Br₃Ge (R3̄), on the lattice of GeI3; mTASK (remark: doubtful); orientationally averaged effective hole mass (harmonic average) 3.061 m0
Mg2NaAlSe4 (I-42m); EV93 (remark: doubtful); orientationally averaged effective hole mass (harmonic average) 0.689 m0
O₈Sb₂Sr₃ (R3̄m), +2% biaxial strain in the (0001) plane, other dimensions held; PBEsol (remark: doubtful); orientationally averaged effective hole mass (harmonic average) 2.832 m0
CdCsF₅Rb₂ (Immm), -2.25% biaxial strain in the (100) plane, other dimensions held; PBEsol (remark: doubtful); orientationally averaged effective hole mass (harmonic average) 1.892 m0
AlBiO₃ (C2/m), -2% biaxial strain in the (001) plane; PBEsol; orientationally averaged effective hole mass (harmonic average) 1.308 m0; median of the energy distribution of optical transitions 6.078 eV; strain energy Es 5.184 meV/atom; average in-plane normal stress (+ tensile, − compressive) -3.103 GPa
ScHSSe (Cmc21), +2% biaxial strain in the (010) plane; r²SCAN+D3(BJ) (remark: doubtful); orientationally averaged effective hole mass (harmonic average) 0.542 m0
PbSe₂TeZn₂ (P3m1); r2SCAN; orientationally averaged effective hole mass (harmonic average) 0.473 m0
Ga₃In₂P₅ (Cm), -2.4% uniaxial strain along [010]; r2SCAN; orientationally averaged effective hole mass (harmonic average) 0.224 m0; strain energy Es 5.161 meV/atom; applied uniaxial stress (σ > 0 for tension) -3.062 GPa
tin dibromide (Pnma); MS1 (remark: doubtful); orientationally averaged effective hole mass (harmonic average) 0.834 m0
C₄H₄O₂ (P2₁), at 1.5 GPa; SOGGA11 (remark: doubtful); orientationally averaged effective hole mass (harmonic average) 3.255 m0
Br₄Cl₂CsLiTe (C2), at 8 GPa; optB88-vdW (remark: doubtful); orientationally averaged effective hole mass (harmonic average) 0.787 m0
delafossite CuInO2 (R-3m), +2.25% shear strain between [0001] and [11-20]; HSE06 (remark: doubtful); orientationally averaged effective hole mass (harmonic average) 2.345 m0
Ga₂STe (R3m), -1% uniaxial strain along [1-100]; HSE06+D3 (remark: doubtful); orientationally averaged effective hole mass (harmonic average) 0.272 m0
caesium iodate (R3m), -2.4% biaxial strain in the (0001) plane, other dimensions held; mBJ; orientationally averaged effective hole mass (harmonic average) 0.922 m0
Cl₆Mg₂Pb (P3̄1m), -1.5% biaxial strain in the (0001) plane; HSE06 (remark: doubtful); orientationally averaged effective hole mass (harmonic average) 0.828 m0
Ag₂B₂S₂SeTe (C2); rev-vdW-DF2; orientationally averaged effective hole mass (harmonic average) 0.516 m0